| compound | space group | case | functional | remark | result |
|---|---|---|---|---|---|
| CeYRh2P2 | Pc | - | SOGGA | doubtful: it includes the strain energy of another functional's geometry | ΔH$_{f}$ -1.26 eV/atom |
| LaRhGa (11$\bar{2}$0) | P6$_{3}$/mmc, no. 194 | 4.4 Å film | SOGGA | - | WF 2.96 eV |
| NbCoAs (010) | Pnma, no. 62 | 3.7 Å film | vdW-DF2 | - | WF 4.59 eV |
| Zr3Mn2Zn | P4/mmm | (110) surface, 4.5 Å film | DFT (PBEsol) | - | WF 3.91 eV |
| ordered Pt$_{3}$Si$_{0.5}$Ge$_{0.5}$ | Cm, no. 8 | - | DFT (r2SCAN) | - | mass per unit volume 17.39 g/cc; average nearest-neighbour interatomic distance 2.412 angstrom; average distance between Si and its 6 nearest neighbours 2.436 angstrom; average distance between Ge and its 6 nearest neighbours 2.509 angstrom |
| magnesium selenide | P4$_{2}$/mnm, no. 136 | point defect P$_{Se}$, 1 in 16 | MS2 | doubtful: it includes the strain energy of another functional's geometry | substitution energy E$_{sub}$ 2.81 eV |
| RhAsS | Pmn21 | (010) surface, 9.4 Å film | hybrid DFT (HSE06) | doubtful | WF 4.68 eV |
| Ba2Sr2Pd | P4/mmm | neutral Pd vacancy, 30-atom cell | DFT (r2SCAN) | - | D(E) averaged from about 0.4 eV below to about 0.4 eV above E$_{F}$ 0.878 states/eV per atom |